Calculations on BaBO3 [P1] with mBEEF yield a mean electron effective mass of 1.07 m_e.

Calculations on monoclinic Sn2PtS4Se2 [C2/m] with r2SCAN+D3(BJ) yield a mean electron effective mass of 0.35 m_e.